Formula  System  Theory  Remark  Energy of the saddle point relative to the starting site (without zero-point energy) [eV]
inward diffusion of N at the Ni/Si-terminated NiSi(010) surface  axes b < a < c, the most weakly bound atom of an adsorbed layer of 5.2 N atoms/nm² (3 per cell), with the others left on the surface, from its most stable site up to 2.15 Å deep to that 2.15 to 4.3 Å deep  RPBE on rescaled rev-vdW-DF2 geometries  not checked against measurements; not the effective barrier, as the route passes a lower minimum that would trap the atom  1.38
outward diffusion of S at the Si-terminated TaSi2(10-12) surface  1.0 S atoms/nm², from its most stable site 2.15 to 4.3 Å deep to that up to 2.15 Å deep  RPBE on rescaled rev-vdW-DF2 geometries  not checked against measurements; a host atom moved far off its site; metastable, as a structure with a displaced host atom lies over 1 eV lower; the saddle leads to a state with a displaced host atom; not the effective barrier, as the route passes a lower minimum that would trap the atom  0.09